YCr6S8 (R-3); r2SCAN meta-GGA; number of electrons in occupied 4d states per Y atom 1.6; number of electrons in occupied 3d states per Cr atom 4.9; occupied Cr 3d band centre relative to EF -2.64 eV; number of electrons in occupied 3p states per S atom 4.7; occupied S 3p band centre relative to EF -4.24 eV
BaPtIn3 (I4mm); r2SCAN meta-GGA; number of electrons in occupied 5p states per Ba atom 5.9; occupied Ba 5p band centre relative to EF -13.64 eV; number of electrons in occupied 5d states per Pt atom 9.1; occupied Pt 5d band centre relative to EF -2.94 eV; number of electrons in occupied 5s states per In atom 1.2; occupied In 5s band centre relative to EF -5.38 eV